Computed values

According to r2SCAN, Fe2SiO4 in No. 160 has a spin polarisation of a current along its best direction of 0.0 %, a largest altermagnetic splitting of 0.00 eV, a mean altermagnetic splitting of 0.000 eV and a lead of the best altermagnetic order over the best other of -76.2 meV per magnetic atom.
At the PBE level, LiNi2Si (lithium nickel silicide) in No. 225 shows a volume of 10.7 Å³/atom.